Relaxed structures from a DFT study of these cases:
- an O vacancy with added H near the interface of orthorhombic Hf0.5Zr0.5O2(100) on amorphous SiO2
- an O vacancy near the interface of orthorhombic Hf0.5Zr0.5O2(100) on amorphous SiO2

They can include metastable forms and reference structures, such as a clean host or a free molecule. Learned potentials proposed many of the starting structures, and made any amorphous part.

A periodic cell (HHf25O173Si37Zr25, charge -1), relaxed in r2SCAN:
261
Lattice="11.3069 0 0 0.0483 11.343 0 0 0 25.8547" pbc="T T T"
O 6.55 1.225 0.001
O 2.988 5.991 0.021
O 5.043 7.671 0.15
O 9.792 7.966 0.078
O 7.347 8.917 0.157
O 11.247 10.127 0.191
O 9.189 1.792 0.329
O 0.457 6.723 0.275
O 2.514 10.801 0.263
O 4.95 4.131 0.403
Hf 3.598 9.157 0.846
Zr 9.093 4.185 0.918
Hf 1.218 4.88 0.882
Zr 2.557 1.441 1.331
Zr 4.612 5.85 1.317
Hf 8.184 7.46 1.343
Hf 10.387 0.517 1.42
Zr 11.32 8.416 1.402
Zr 6.685 10.669 1.362
Hf 5.646 2.804 1.615
O 6.587 6.298 1.84
O 8.71 10.758 1.78
O 10.926 3.867 1.87
O 1.967 8.633 1.884
O 7.538 3.372 2.412
O 2.843 5.477 2.432
O 5.088 10.034 2.4
O 0.708 1.071 2.507
O 1.959 3.192 2.499
O 8.867 5.634 2.571
O 4.178 7.724 2.612
O 9.705 7.979 2.614
O 6.557 0.979 2.676
O 10.959 10.19 2.758
O 0.552 6.607 2.904
O 7.329 8.869 2.865
O 2.87 11.312 2.906
O 5.198 4.444 2.97
O 9.691 1.709 3.068
Zr 4.628 0.678 3.579
Zr 0.147 2.863 3.611
Zr 7.051 5.212 3.624
Zr 2.393 7.331 3.606
Zr 9.16 9.763 3.728
Hf 3.393 3.935 3.893
Hf 7.897 1.9 4.011
Hf 10.216 6.384 4.04
Hf 5.571 8.639 3.961
Hf 1.176 10.953 4.018
O 10.307 4.335 4.529
O 5.869 6.637 4.52
O 1.294 8.884 4.501
O 3.425 1.994 4.617
O 8.071 11.205 4.569
O 2.758 5.825 5.025
O 5.017 10.385 5.04
O 0.443 1.318 5.072
O 7.259 3.641 5.051
O 9.541 8.146 5.079
O 1.611 3.596 5.231
O 8.431 5.899 5.239
O 3.894 8.119 5.242
O 6.147 1.367 5.326
O 10.667 10.426 5.295
O 6.977 8.899 5.627
O 4.649 4.272 5.686
O 0.187 6.584 5.698
O 2.405 11.103 5.735
O 9.145 2.092 5.753
Zr 4.545 6.347 6.224
Zr 2.265 1.854 6.317
Zr 9.073 4.141 6.301
Zr 0.058 8.684 6.259
Zr 6.804 10.953 6.279
Hf 10.313 0.681 6.621
Hf 1.342 5.168 6.61
Hf 8.075 7.49 6.593
Hf 3.619 9.726 6.598
Hf 5.81 2.938 6.657
O 6.39 6.28 7.121
O 1.899 8.596 7.134
O 4.108 1.798 7.239
O 10.919 4.029 7.174
O 8.634 10.886 7.194
O 0.765 1.167 7.634
O 9.861 8.002 7.642
O 7.584 3.484 7.726
O 3.105 5.698 7.656
O 5.371 10.278 7.673
O 8.751 5.74 7.849
O 11.003 10.255 7.837
O 4.25 8.023 7.862
O 6.499 1.204 7.99
O 1.959 3.437 7.954
O 0.726 6.307 8.335
O 7.475 8.607 8.329
O 9.722 1.81 8.436
O 5.204 4.021 8.43
O 3.031 10.87 8.381
Zr 6.915 5.276 8.911
Zr 2.477 7.466 8.858
Zr 9.186 9.785 8.886
Zr 4.716 0.683 8.97
Zr 0.146 2.933 8.959
Hf 1.182 10.88 9.141
Hf 10.191 6.475 9.169
Hf 5.659 8.753 9.289
Hf 7.894 1.98 9.354
Hf 3.395 4.08 9.352
O 1.193 8.816 9.649
O 5.669 6.661 9.7
O 10.282 4.41 9.828
O 3.502 2.016 10.014
O 8.257 11.328 9.988
O 0.6 1.26 10.136
O 9.587 8.203 10.238
O 2.713 5.865 10.257
O 5.123 10.504 10.28
O 7.272 3.753 10.426
O 8.387 6.031 10.408
O 10.684 10.431 10.368
O 1.57 3.594 10.649
O 3.868 8.25 10.565
O 6.16 1.503 10.653
O 7.004 8.996 10.948
O 11.301 6.599 11.015
O 4.634 4.334 11.073
O 2.231 10.877 11.138
O 9.141 2.258 11.157
Zr 0.131 8.72 11.437
Zr 2.156 1.595 11.53
Zr 9.024 4.331 11.496
Zr 4.443 6.447 11.46
Hf 9.975 0.466 11.674
Zr 6.731 11.004 11.69
Hf 8.228 7.61 11.835
Hf 1.214 5.32 11.857
Hf 5.889 3.088 12.123
O 6.38 6.415 12.171
O 1.816 8.275 12.307
Hf 3.343 9.554 12.302
O 10.853 4.045 12.53
O 0.243 1.529 12.636
O 8.457 11.156 12.613
O 2.987 5.853 12.85
O 9.892 8.229 12.885
O 3.452 1.022 12.989
O 8.778 5.86 13.003
O 10.979 10.383 12.95
O 5.157 10.418 13.102
O 6.066 1.307 13.167
O 7.442 3.852 13.244
O 4.612 7.778 13.208
O 1.892 3.308 13.287
Si 0.273 2.926 13.422
O 7.287 8.338 13.539
O 4.531 3.461 13.613
Si 6.108 7.283 13.583
Si 4.775 0.528 13.799
O 0.779 5.893 13.797
Si 10.347 9.324 14.013
Si 7.818 5.194 14.152
O 2.71 9.901 14.189
Si 2.26 6.16 14.34
Si 3.155 3.54 14.409
O 6.508 6.074 14.64
O 0.308 8.769 14.836
O 11.069 2.743 14.896
O 9.212 9.622 15.128
O 2.872 4.92 15.196
O 2.526 7.476 15.217
Si 1.88 8.97 15.194
O 4.725 0.656 15.433
O 2.861 2.384 15.514
O 8.721 4.979 15.477
O 0.395 0.313 15.982
Si 11.116 1.796 16.199
Si 4.083 1.812 16.401
O 9.559 7.346 16.453
O 9.565 1.608 16.605
O 5.089 3.087 16.591
Si 9.245 8.939 16.607
Si 9.445 5.754 16.713
O 1.793 9.579 16.723
O 10.846 5.014 17.065
Si 0.552 10.521 17.165
O 0.611 2.645 17.318
O 7.527 2.981 17.432
O 7.808 9.118 17.383
O 10.457 9.7 17.396
Si 6.057 3.483 17.821
O 3.642 1.374 17.913
Si 8.79 2.131 17.914
Si 11.152 3.817 18.132
O 8.643 5.511 18.077
O 6.097 5.068 18.181
O 0.752 0.042 18.523
O 8.291 0.838 18.725
O 9.816 3.088 18.74
Si 7.143 8.855 18.857
Si 7.358 5.74 18.988
O 5.57 2.632 19.11
O 5.54 9.043 19.149
O 7.343 7.315 19.246
O 0.758 4.327 19.336
Si 4.229 1.77 19.397
O 1.521 6.835 19.726
O 0.741 9.326 19.938
O 7.923 9.834 19.878
Si 0.413 10.894 20.019
Si 8.611 11.279 20.03
O 4.622 0.424 20.178
O 10.167 11.111 20.316
O 7.512 4.989 20.4
Si 1.236 5.395 20.421
O 3.323 2.582 20.481
O 3.22 8.723 20.497
Si 1.685 8.207 20.572
Si 4.833 8.749 20.601
O 2.601 4.95 21.131
O 1.153 0.334 21.18
O 5.107 4.322 21.23
O 7.943 0.729 21.267
O 5.353 7.375 21.282
Si 3.626 3.798 21.554
O 0.139 5.596 21.598
Si 6.633 4.542 21.677
O 5.295 9.871 21.682
Si 4.728 0.044 21.756
O 1.084 7.984 22.064
O 7.272 3.161 22.194
Si 7.25 1.576 22.409
O 3.341 0.089 22.534
O 5.731 1.03 22.565
Si 1.782 0.467 22.661
O 6.614 5.698 22.811
Si 0.461 6.657 22.795
Si 5.587 6.953 22.836
O 3.569 3.481 23.143
O 1.633 1.937 23.295
O 4.179 6.605 23.52
O 1.671 6.169 23.727
O 10.447 6.825 23.692
O 6.271 8.169 23.68
O 1.144 10.785 23.718
O 8.076 1.302 23.775
Si 2.674 2.734 24.308
Si 2.906 6.866 24.514
O 2.763 8.406 24.978
H 5.806 1.056 25.236
Si 7.945 2.013 25.202
Si 5.984 8.694 25.164
O 3.509 1.777 25.312
Si 10.251 6.443 25.282
Si 1.1 10.998 25.317
O 1.855 3.634 25.38
O 7.659 3.554 25.369
O 10.651 4.791 25.483
O 5.283 10.129 25.515
O 0.598 1.123 25.844
O 8.646 5.97 25.802

A periodic cell (HHf25O173Si37Zr25, charge +3), relaxed in HSE06:
261
Lattice="11.3069 0 0 0.0483 11.343 0 0 0 25.8547" pbc="T T T"
O 3.002 5.866 0.028
O 5.311 4.57 0.059
O 9.756 7.901 0.105
O 6.785 1.046 0.231
O 9.343 1.908 0.217
O 4.981 7.661 0.164
O 7.295 8.904 0.171
O 11.201 10.131 0.214
O 2.5 10.898 0.175
O 0.433 6.707 0.346
Hf 1.214 4.853 0.782
Hf 3.53 9.191 0.811
Zr 9.152 4.123 0.942
Hf 5.886 2.855 1.054
Zr 2.194 1.542 1.207
Hf 8.146 7.399 1.321
Zr 6.646 10.616 1.342
Hf 10.277 0.509 1.413
Zr 4.519 5.985 1.426
Zr 11.278 8.404 1.446
O 8.587 10.872 1.807
O 10.974 3.946 1.901
O 6.512 6.296 1.884
O 1.902 8.857 1.978
O 7.496 3.391 2.288
O 5.016 10.143 2.441
O 0.58 1.111 2.477
O 2.024 3.19 2.465
O 2.743 5.603 2.484
O 4.101 7.787 2.547
O 5.941 1.286 2.612
O 4.982 4.177 2.607
O 8.82 5.608 2.56
O 9.599 8.006 2.608
O 2.836 0.306 2.748
O 7.266 8.884 2.787
O 10.848 10.21 2.763
O 9.601 1.815 2.994
O 0.49 6.849 2.964
Zr 0.079 2.905 3.645
Zr 6.994 5.177 3.596
Zr 2.33 7.467 3.652
Zr 9.084 9.744 3.764
Zr 4.492 0.565 3.89
Hf 7.785 1.888 3.945
Hf 5.573 8.618 3.936
Hf 3.292 4.168 3.967
Hf 1.12 10.983 3.982
Hf 10.154 6.422 4.056
O 5.742 6.575 4.393
O 7.9 11.217 4.416
O 3.583 2.213 4.534
O 10.298 4.375 4.51
O 1.314 9.013 4.568
O 7.183 3.607 4.946
O 0.46 1.341 5.016
O 2.679 5.905 5.032
O 9.511 8.177 5.084
O 5.038 10.346 5.056
O 1.584 3.634 5.18
O 8.351 5.891 5.18
O 3.88 8.148 5.207
O 6.094 1.338 5.336
O 10.647 10.478 5.256
O 6.98 8.883 5.532
O 2.626 11.257 5.479
O 9.098 2.1 5.628
O 4.649 4.383 5.601
O 0.138 6.648 5.682
Zr 2.251 1.921 6.286
Zr 9.025 4.138 6.289
Zr 4.505 6.405 6.264
Zr 11.307 8.73 6.3
Zr 6.796 10.946 6.319
Hf 10.279 0.735 6.621
Hf 5.744 2.972 6.64
Hf 1.27 5.228 6.642
Hf 8.047 7.499 6.616
Hf 3.569 9.745 6.625
O 10.86 4.061 7.129
O 6.351 6.338 7.076
O 1.849 8.683 7.127
O 8.626 10.912 7.112
O 4.057 1.856 7.192
O 0.783 1.198 7.546
O 7.535 3.509 7.638
O 3.062 5.757 7.616
O 9.837 8.027 7.638
O 5.335 10.306 7.632
O 8.705 5.761 7.811
O 4.2 8.063 7.831
O 10.957 10.313 7.818
O 6.451 1.234 7.948
O 1.914 3.486 7.902
O 7.444 8.685 8.246
O 9.703 1.857 8.349
O 0.695 6.348 8.306
O 2.993 10.929 8.288
O 5.165 4.064 8.357
Zr 0.131 2.956 8.95
Zr 6.883 5.281 8.906
Zr 2.451 7.492 8.884
Zr 9.163 9.804 8.897
Zr 4.698 0.709 8.965
Hf 1.168 10.887 9.149
Hf 10.156 6.481 9.184
Hf 7.872 1.983 9.345
Hf 5.643 8.767 9.295
Hf 3.369 4.083 9.368
O 1.164 8.839 9.625
O 5.669 6.681 9.652
O 10.28 4.42 9.803
O 8.23 11.341 9.905
O 3.487 2.031 9.976
O 0.586 1.29 10.074
O 2.695 5.885 10.221
O 9.554 8.227 10.208
O 5.102 10.535 10.225
O 7.272 3.767 10.36
O 8.377 6.03 10.381
O 10.664 10.45 10.357
O 3.855 8.255 10.513
O 6.147 1.516 10.61
O 1.568 3.605 10.609
O 6.99 9.021 10.889
O 4.635 4.363 11.016
O 11.28 6.619 10.985
O 9.13 2.264 11.097
O 2.221 10.909 11.09
Zr 4.417 6.465 11.44
Zr 0.093 8.73 11.441
Zr 2.139 1.599 11.523
Zr 9.003 4.332 11.489
Hf 9.968 0.476 11.684
Zr 6.686 11.021 11.677
Hf 8.202 7.621 11.834
Hf 1.184 5.33 11.861
Hf 5.866 3.105 12.128
O 6.345 6.445 12.129
O 1.787 8.3 12.252
Hf 3.311 9.567 12.336
O 10.833 4.035 12.518
O 8.412 11.182 12.548
O 0.248 1.544 12.587
O 2.971 5.875 12.809
O 9.878 8.235 12.865
O 10.934 10.381 12.941
O 3.431 1.023 12.957
O 8.753 5.866 12.966
O 6.035 1.321 13.124
O 5.141 10.447 13.07
O 7.436 3.877 13.192
O 4.588 7.806 13.153
O 1.885 3.313 13.267
Si 0.27 2.923 13.421
O 7.252 8.363 13.487
O 4.506 3.471 13.565
Si 6.079 7.302 13.554
Si 4.754 0.55 13.795
O 0.781 5.898 13.771
Si 10.342 9.308 14.025
Si 7.807 5.211 14.141
O 2.69 9.907 14.186
Si 2.261 6.171 14.32
Si 3.148 3.545 14.402
O 6.487 6.091 14.591
O 0.324 8.76 14.802
O 11.096 2.683 14.885
O 9.224 9.581 15.148
O 2.879 4.934 15.16
O 2.539 7.486 15.182
Si 1.878 8.969 15.212
O 4.72 0.682 15.417
O 2.889 2.405 15.515
O 8.698 4.992 15.461
O 0.404 0.292 16.061
Si 11.128 1.779 16.225
Si 4.095 1.825 16.428
O 9.596 7.307 16.46
O 9.572 1.637 16.604
O 5.115 3.077 16.645
Si 9.287 8.894 16.632
Si 9.445 5.723 16.723
O 1.803 9.557 16.735
O 10.841 4.972 17.053
Si 0.574 10.494 17.231
O 0.634 2.633 17.326
O 7.858 9.058 17.403
O 10.495 9.649 17.423
O 7.533 2.925 17.522
O 3.632 1.377 17.931
Si 6.071 3.443 17.897
Si 8.83 2.106 17.951
Si 11.172 3.802 18.139
O 8.646 5.462 18.083
O 6.125 5.018 18.296
O 0.84 11.303 18.618
O 8.42 0.781 18.751
O 9.854 3.071 18.768
Si 7.233 8.8 18.882
Si 7.408 5.702 19.054
O 5.616 8.938 19.12
O 5.561 2.574 19.168
O 0.791 4.328 19.331
O 7.45 7.274 19.323
Si 4.227 1.705 19.427
O 1.593 6.798 19.814
O 7.998 9.801 19.893
Si 0.473 10.89 20.141
Si 8.684 11.242 20.071
O 4.571 0.316 20.157
O 0.824 9.328 20.175
O 7.559 4.979 20.497
Si 1.257 5.348 20.455
O 3.315 8.661 20.526
O 10.228 11.097 20.453
O 3.382 2.487 20.604
Si 4.926 8.659 20.565
Si 1.787 8.161 20.665
O 5.114 4.329 21.243
O 1.224 0.409 21.277
O 7.946 0.717 21.265
O 2.557 4.828 21.253
O 5.391 7.279 21.292
Si 3.672 3.748 21.603
O 0.139 5.56 21.621
O 5.479 9.778 21.607
Si 6.637 4.505 21.721
Si 4.834 11.236 21.704
O 1.265 7.861 22.187
O 7.216 3.115 22.289
Si 7.218 1.515 22.409
O 5.697 0.96 22.522
O 3.459 11.038 22.512
Si 1.944 0.296 22.712
Si 0.488 6.58 22.824
Si 5.561 6.907 22.845
O 6.539 5.611 22.933
O 3.727 3.501 23.254
O 4.129 6.623 23.538
O 2.161 1.61 23.645
O 10.47 6.799 23.72
O 6.234 8.123 23.71
O 1.076 10.71 23.7
O 8.052 1.225 23.783
O 1.615 6.022 23.857
Si 3.043 2.689 24.474
Si 2.866 6.794 24.533
H 5.748 4.756 25.074
O 2.652 8.306 25.092
Si 7.956 1.821 25.243
Si 5.933 8.668 25.167
Si 10.261 6.408 25.285
Si 1.041 10.954 25.276
O 7.436 3.336 25.524
O 1.962 3.365 25.524
O 10.707 4.747 25.475
O 5.221 10.084 25.581
O 3.989 2.1 25.768
O 8.667 5.853 25.813
O 0.561 1.099 25.851

A periodic cell (HHf25O173Si37Zr25, charge +3), relaxed in HSE06:
261
Lattice="11.3069 0 0 0.0483 11.343 0 0 0 25.8547" pbc="T T T"
O 3.012 5.901 -0.001
O 9.798 7.899 0.127
O 5.042 7.607 0.164
O 7.327 8.889 0.172
O 11.221 10.108 0.221
O 2.513 10.825 0.232
O 6.766 1.089 0.277
O 9.358 1.902 0.261
O 0.497 6.73 0.329
O 4.822 4.034 0.465
Hf 1.298 4.904 0.844
Hf 3.584 9.109 0.842
Zr 9.248 4.157 0.975
Zr 2.201 1.528 1.213
Hf 6.1 2.904 1.347
Zr 4.607 5.803 1.33
Hf 8.192 7.377 1.334
Zr 6.694 10.596 1.342
Hf 10.304 0.499 1.431
Zr 11.32 8.396 1.464
O 6.589 6.15 1.809
O 8.623 10.85 1.818
O 11.069 3.922 1.934
O 1.948 8.814 1.991
O 0.644 1.088 2.466
O 2.131 3.136 2.497
O 7.708 3.393 2.469
O 2.849 5.532 2.466
O 5.082 10.148 2.457
O 8.896 5.636 2.577
O 4.165 7.766 2.569
O 9.663 7.999 2.628
O 6.006 1.29 2.697
O 2.905 0.317 2.754
O 7.311 8.834 2.792
O 10.897 10.203 2.777
O 0.567 6.772 2.946
O 5.216 4.226 2.956
O 9.693 1.738 3.062
Zr 2.409 7.44 3.65
Zr 0.15 2.888 3.68
Zr 7.05 5.188 3.671
Zr 9.138 9.724 3.79
Zr 4.534 0.551 3.937
Hf 3.39 4.155 4.014
Hf 5.614 8.611 3.951
Hf 1.178 10.96 3.992
Hf 7.895 1.882 4.065
Hf 10.227 6.406 4.07
O 10.353 4.352 4.532
O 5.849 6.613 4.451
O 7.972 11.2 4.458
O 3.658 2.204 4.595
O 1.369 8.985 4.564
O 0.534 1.317 5.029
O 2.749 5.889 5.036
O 7.252 3.619 5.053
O 9.579 8.165 5.098
O 5.098 10.333 5.087
O 1.643 3.618 5.215
O 8.444 5.891 5.228
O 3.927 8.139 5.226
O 10.715 10.462 5.275
O 6.171 1.325 5.391
O 2.695 11.239 5.481
O 7.055 8.891 5.551
O 9.18 2.098 5.686
O 4.684 4.384 5.706
O 0.211 6.635 5.695
Zr 2.311 1.911 6.317
Zr 9.075 4.152 6.342
Zr 4.559 6.406 6.3
Zr 0.059 8.71 6.314
Zr 6.854 10.922 6.356
Hf 8.098 7.497 6.637
Hf 3.624 9.734 6.647
Hf 10.349 0.71 6.655
Hf 5.804 2.964 6.687
Hf 1.329 5.212 6.663
O 6.407 6.333 7.11
O 1.902 8.675 7.145
O 8.686 10.909 7.147
O 4.111 1.838 7.231
O 10.919 4.058 7.161
O 0.84 1.182 7.566
O 3.106 5.756 7.642
O 7.598 3.495 7.699
O 9.886 8.018 7.653
O 5.383 10.294 7.663
O 8.752 5.753 7.843
O 4.25 8.052 7.849
O 11.011 10.294 7.835
O 1.968 3.472 7.928
O 6.504 1.217 7.993
O 0.738 6.337 8.325
O 7.489 8.687 8.268
O 3.04 10.916 8.306
O 9.76 1.839 8.384
O 5.218 4.047 8.408
Zr 6.923 5.276 8.942
Zr 2.492 7.481 8.904
Zr 9.216 9.793 8.918
Zr 4.744 0.701 8.996
Zr 0.174 2.95 8.974
Hf 10.202 6.47 9.206
Hf 1.218 10.869 9.171
Hf 5.684 8.759 9.317
Hf 7.92 1.978 9.375
Hf 3.412 4.07 9.394
O 1.195 8.818 9.643
O 5.7 6.674 9.676
O 10.31 4.408 9.824
O 3.531 2.023 10.013
O 8.298 11.334 9.953
O 0.634 1.277 10.083
O 2.725 5.873 10.242
O 9.587 8.214 10.226
O 5.135 10.521 10.254
O 7.298 3.757 10.395
O 8.408 6.022 10.402
O 10.71 10.434 10.371
O 3.884 8.247 10.525
O 6.189 1.5 10.635
O 1.6 3.592 10.629
O 7.026 9.016 10.909
O 4.664 4.362 11.046
O 11.309 6.605 11.009
O 9.158 2.259 11.129
O 2.248 10.891 11.1
Zr 2.158 1.587 11.539
Zr 9.025 4.326 11.511
Zr 4.436 6.458 11.461
Zr 0.124 8.717 11.461
Hf 9.974 0.455 11.688
Zr 6.717 11.007 11.706
Hf 8.224 7.611 11.85
Hf 1.21 5.313 11.88
Hf 5.883 3.088 12.142
O 6.366 6.445 12.145
O 1.821 8.282 12.264
Hf 3.337 9.561 12.348
O 10.851 4.029 12.522
O 0.26 1.527 12.587
O 8.434 11.172 12.589
O 2.996 5.853 12.835
O 9.892 8.224 12.876
O 10.953 10.368 12.946
O 3.445 0.98 12.964
O 8.762 5.856 12.984
O 6.051 1.304 13.142
O 5.171 10.423 13.089
O 7.439 3.868 13.211
O 4.602 7.8 13.17
O 1.875 3.297 13.284
Si 0.259 2.902 13.425
O 7.271 8.357 13.506
O 4.498 3.435 13.567
Si 6.094 7.302 13.568
Si 4.771 0.527 13.802
O 0.799 5.884 13.786
Si 10.341 9.307 14.032
Si 7.803 5.205 14.15
O 2.699 9.888 14.192
Si 2.277 6.149 14.341
Si 3.144 3.522 14.409
O 6.485 6.086 14.604
O 0.319 8.744 14.806
O 11.002 2.66 14.862
O 9.209 9.604 15.135
O 2.886 4.907 15.18
O 2.544 7.469 15.199
Si 1.877 8.95 15.207
O 4.724 0.657 15.42
O 2.854 2.359 15.491
O 8.689 4.989 15.469
O 0.356 0.28 15.996
Si 11.052 1.752 16.202
Si 4.071 1.804 16.397
O 9.537 7.34 16.437
O 9.51 1.562 16.623
O 5.056 3.089 16.581
Si 9.23 8.925 16.624
Si 9.415 5.756 16.716
O 1.784 9.556 16.72
O 10.808 5.002 17.05
Si 0.539 10.489 17.169
O 0.555 2.626 17.289
O 7.487 2.981 17.416
O 7.805 9.117 17.407
O 10.455 9.663 17.402
Si 6.024 3.491 17.812
O 3.62 1.356 17.897
Si 8.736 2.124 17.918
Si 11.104 3.799 18.108
O 8.609 5.53 18.076
O 6.068 5.07 18.184
O 0.815 11.319 18.538
O 9.771 3.085 18.721
O 8.211 0.873 18.774
Si 7.13 8.868 18.877
Si 7.325 5.753 18.985
O 5.523 2.643 19.099
O 5.525 9.082 19.159
O 0.716 4.3 19.315
O 7.295 7.323 19.265
Si 4.188 1.782 19.37
O 1.396 6.842 19.688
O 7.902 9.85 19.904
Si 0.36 10.876 20.019
O 0.625 9.302 20.057
Si 8.57 11.304 20.057
O 4.545 0.455 20.204
O 10.137 11.18 20.312
O 3.266 2.615 20.434
O 7.483 4.992 20.399
Si 1.178 5.392 20.368
O 3.161 8.702 20.418
Si 1.637 8.183 20.557
Si 4.768 8.765 20.567
O 2.581 5.015 21.058
O 1.143 0.314 21.166
O 5.077 4.328 21.245
O 7.934 0.726 21.336
O 5.295 7.401 21.272
Si 3.578 3.844 21.459
O 0.129 5.542 21.607
Si 6.61 4.548 21.668
O 5.153 9.871 21.701
Si 4.68 0.066 21.761
O 1.173 7.893 22.097
O 7.221 3.175 22.241
Si 7.214 1.588 22.441
O 3.317 0.195 22.623
Si 1.724 0.448 22.636
O 5.701 1.019 22.586
O 6.575 5.712 22.805
Si 0.481 6.592 22.785
Si 5.56 6.969 22.798
O 3.44 3.529 23.073
O 1.51 1.908 23.317
O 4.158 6.634 23.522
O 10.488 6.792 23.721
O 6.242 8.172 23.682
O 1.11 10.752 23.709
O 8.033 1.359 23.832
O 1.647 6.073 23.787
Si 2.603 2.733 24.179
Si 2.892 6.817 24.501
H 3.951 0.92 24.664
O 3.558 1.683 25.11
O 2.706 8.329 25.065
Si 5.965 8.643 25.167
Si 7.946 1.891 25.314
Si 10.315 6.414 25.291
Si 1.079 10.91 25.298
O 1.973 3.382 25.541
O 10.784 4.76 25.515
O 5.242 10.059 25.595
O 7.495 3.415 25.694
O 0.604 1.072 25.843
O 8.737 5.854 25.815
